[vdW-DF-cx] Ge₂Te₃ in P3̄1m: ρ_calc = 6.13 g/cm3, energy relative to the most stable decomposition products = 48 meV/atom, total DOS at the Fermi energy = 0.40 per eV per atom
[r²SCAN] MoReV₂ in Fm3̄m: ρ_calc = 11.38 g/cm3, energy relative to the most stable decomposition products = -12 meV/atom, cohesive energy of the solid = 5.95 eV atom⁻¹, total DOS at the Fermi energy = 0.46 per eV per atom
[r²SCAN] anti-Ruddlesden-Popper Sr4P2O in I4/mmm: ρ_calc = 3.85 g/cm3, energy relative to the most stable decomposition products = -30 meV/atom, cohesive energy of the solid = 4.18 eV atom⁻¹
[r2SCAN+rVV10] BaCaSn in Pnma: ρ_calc = 4.36 g/cm3, energy relative to the most stable decomposition products = -58 meV/atom, cohesive energy of the solid = 3.46 eV atom⁻¹
[r²SCAN] FeInSn in Fddd: ρ_calc = 8.20 g/cm3, energy relative to the most stable decomposition products = 108 meV/atom, cohesive energy of the solid = 3.33 eV atom⁻¹, total DOS at the Fermi energy = 0.33 per eV per atom
[r²SCAN] Fe₄Ge₄Zr₃ in Immm: ρ_calc = 7.58 g/cm3, energy relative to the most stable decomposition products = 36 meV/atom, cohesive energy of the solid = 5.14 eV atom⁻¹, total DOS at the Fermi energy = 0.49 per eV per atom
[r2SCAN+rVV10] Na2SnAs2S6 in P-3: ρ_calc = 3.44 g/cm3, energy relative to the most stable decomposition products = 3 meV/atom, cohesive energy of the solid = 3.41 eV atom⁻¹
[r2SCAN+rVV10] zinc-blende AlP in F-43m: ρ_calc = 2.35 g/cm3, energy relative to the most stable decomposition products = -561 meV/atom, cohesive energy of the solid = 4.37 eV atom⁻¹ [measured: density 2.4 g/cm³ (cubic, 300 K), cohesive energy 4.26 eV per atom]
[r²SCAN] Ba₆In₄O₁₅Y₂ in P2/c: ρ_calc = 6.02 g/cm3, energy relative to the most stable decomposition products = 29 meV/atom, cohesive energy of the solid = 5.35 eV atom⁻¹
[r²SCAN] Zr3Tc2Zn in P4/mmm: ρ_calc = 8.21 g/cm3, energy relative to the most stable decomposition products = 1 meV/atom, cohesive energy of the solid = 5.59 eV atom⁻¹, total DOS at the Fermi energy = 0.73 per eV per atom
[r²SCAN] SrMn4O8 in C2/m: ρ_calc = 4.05 g/cm3, energy relative to the most stable decomposition products = 38 meV/atom, cohesive energy of the solid = 5.13 eV atom⁻¹
[r²SCAN] CPbTi₂ MAX phase: ρ_calc = 8.39 g/cm3, energy relative to the most stable decomposition products = -33 meV/atom, cohesive energy of the solid = 5.63 eV atom⁻¹, total DOS at the Fermi energy = 0.51 per eV per atom [measured: density 8.55 g/cm³ (theoretical density from lattice parameters)]